With r²SCAN, we obtain for CaPbZr<sub>2</sub>O<sub>6</sub> (calcium lead zirconium oxide) [I-42m, no. 121] (on the lattice of SrPbZr2O6) a mean nearest-neighbour (NN) spacing of 2.202 Å and a mean bond length between the Ca site and its 8 nearest neighbours of 2.690 Å.